Calculated properties

| crystal | space group | system | functional | remark | result |
|---|---|---|---|---|---|
| GaS | R-3m | point defect Cr_{S}, 12.5% Cr substitution | r²SCAN+rVV10 | - | total magnetic moment per cell 4 μB; maximum site-projected spin moment 3.875 μB |
| Ag4Cu(100) | P4/nmm | 7.1 Å thick film | GGA-PBEsol | - | vacuum work function 4.33 eV |
| W2S3Se | P21/m | - | rev-vdW-DF2 | - | formation energy -0.86 eV per atom |
| Hf3Pt4Si4 | C2/m | point defect Ni_{Si} (next to 3 Hf and 6 Pt), substitution level 1/12 | GGA-PBEsol | - | average DOS within approximately ±0.4 eV of the Fermi level 0.413 states/eV per atom |
| Hf2Se6Sn | - | neutral point defect V_{Se} in a sheet, 36-atom host supercell | GGA-PBEsol | - | electron affinity (EA) 5.31 eV |
| BLa2Pd6 | P-3m1 | neutral point defect B_{i}, 27-atom supercell, elemental reference states | PET-OMat-S (machine-learned potential) | - | formation energy E_f 1.52 eV |
| C2TaZr(101) | P4/nmm | 9.1 Å thick film | r2SCAN meta-GGA | - | E_surf 3.63 J/m² |
| BrCl2NbO | C2 | - | r²SCAN+D3(BJ) | - | cell parameter a 12.71 Å; b-axis lattice constant 3.888 Å; lattice constant c 10.99 Å |
| C2Mo3N2Ta(11-20) | P-6m2 | 5.8 Å thick film | r²SCAN+SOC | - | E_surf 2.98 J/m² |
| MgMnCr4Se8 | F-43m | - | HSE06 hybrid DFT | - | theoretical maximum bandgap in the neighbourhood of the Fermi energy 1.257 eV; theoretical occupied-unoccupied gap 1.257 eV; maximum site-projected spin moment 4.449 μB |
| Te6VZr2 | C2/m | - | HSE06+D3(BJ) | doubtful: it includes the strain energy of another functional's geometry | formation energy -0.84 eV per atom |
| Co5Cu2 | C2/m | - | EAM (force field) | - | volume per atom 11.3 Å^3/atom |
| CuGaHg2S4 | I-4 | point defect Al_{Hg} (site 1 of 2), substitution level 1/8 | r2SCAN meta-GGA | - | cell parameter a 5.667 Å; lattice constant c 10.88 Å; mean dopant–neighbour distance over the 4 closest atoms 2.312 Å; ΔV_atom/V_atom -0.606 % |
| FMg2N | Fd-3m | - | LC-ωPBE | - | theoretical bandgap energy 7.42 eV |
| CaV2O5 | Pmmn | In substituting for Ca, 1 in 4 | GGA-PBEsol | - | theoretical maximum bandgap in the neighbourhood of the Fermi energy 0.373 eV; theoretical occupied-unoccupied gap 0.000 eV |
| Ga2La2Sn | P4/mbm | neutral point defect La_{Ga}, 30-atom host supercell | HSE03 | - | average DOS within approximately ±0.4 eV of the Fermi level 0.526 states/eV per atom |
| Al2FeSc(110) | P4/mmm | 8.3 Å thick film | r²SCAN+rVV10 | - | average DOS within approximately ±0.2 eV of the Fermi level 0.649 states/eV per atom; electron spin polarization in an energy window around E_F -8.86 %; maximum site-projected spin moment 2.534 μB |
| Sc5S6 | C2/m | (010) surface, 10.9 Å film | GGA-PBEsol | - | vacuum work function 3.47 eV |
| Al4MgPd3Y2 | P-4m2 | neutral point defect Y_{Mg}, 40-atom host supercell | GGA-PBEsol | - | average DOS within approximately ±0.4 eV of the Fermi level 0.582 states/eV per atom |
| Al2C4NbTi5 | P3m1 | neutral point defect Al_{Ti} (site 3 of 5), 48-atom host supercell | GGA-PBEsol | - | average DOS within approximately ±0.4 eV of the Fermi level 0.314 states/eV per atom |
| Ag2Cr3TaS8 | P2/m | neutral H interstitial, 28-atom cell | r²SCAN+rVV10 | not the ground state | total magnetic moment per cell 19 μB; maximum site-projected spin moment 2.890 μB |
| ordered In0.4Ga0.4Al0.2N | Cm | point defect C_{N} (next to 2 Ga and 2 In), substitution level 1/25 | GGA-PBEsol | - | total magnetic moment per cell 1 μB; maximum site-projected spin moment 0.306 μB |
| Sr2Cu4GaSn3 | P-4m2 | neutral Ga-on-Sn antisite (4-fold site), 30-atom cell | GGA-PBEsol | - | average DOS within approximately ±0.4 eV of the Fermi level 0.425 states/eV per atom |
| AlRh4TiZn2 | P4/mmm | point defect Ta_{Ti}, substitution level 1/4 | HSE06 hybrid DFT | - | substitution energy E_sub 0.50 eV |